DFT results

barium orthovanadate (0001) [R-3m] covered by niobium nitride (10-10) [P-6m2], fit 2
functional: r2SCAN+rVV10 with HSE06 band edges
remark: this method failed a lab check: a barrier's change between two metals on one substrate
Ec − EF at the interface: 4.43 eV
EF − Ev at the interface: 0.909 eV

sodium telluride (111) [Fm-3m] covered by rhenium(0001) [P6₃/mmc]
functional: r2SCAN+rVV10 with HSE06 band edges
remark: this method failed a lab check: a barrier's change between two metals on one substrate
Ec − EF at the interface: -0.0128 eV
EF − Ev at the interface: 2.73 eV

InGaP₂(100) [P-4m2] [zincblende (110)] covered by SrTl(110) [Pm-3m], fit 3
functional: r2SCAN+rVV10 with HSE06 band edges
remark: this method failed a lab check: a barrier's change between two metals on one substrate
Ec − EF at the interface: 1.07 eV
EF − Ev at the interface: 0.708 eV

rubidium hexachloroplumbate (111) [Fm-3m] covered by titanium(0001) [P6₃/mmc]
functional: r2SCAN+rVV10 with HSE06 band edges
remark: this method failed a lab check: a barrier's change between two metals on one substrate
Ec − EF at the interface: -0.618 eV
EF − Ev at the interface: 2.90 eV

Re(0001) on HfSiO4(100) (zircon structure)
functional: r2SCAN+rVV10 with HSE06 band edges
Ec − EF at the interface: 2.81 eV

monolayer WSe2 on Ir(111)
functional: r2SCAN+rVV10 with HSE06 band edges
remark: this method failed a lab check: a barrier's change between two contacts, against spectra
Ec − EF at the interface: 0.985 eV
EF − Ev at the interface: 0.764 eV

Ca₂PI(0001) [R-3m] covered by AuSn(0001) [P6₃/mmc]
functional: r2SCAN+rVV10 with HSE06 band edges
remark: this method failed a lab check: a barrier's change between two metals on one substrate
Ec − EF at the interface: 0.828 eV
EF − Ev at the interface: 1.50 eV

RbErS₂(0001) [R-3m] covered by gold(111) [Fm-3m], fit 2
functional: r2SCAN+rVV10 with HSE06 band edges
remark: this method failed a lab check: a barrier's change between two metals on one substrate; 4f levels left out
Ec − EF at the interface: 2.88 eV
EF − Ev at the interface: 0.281 eV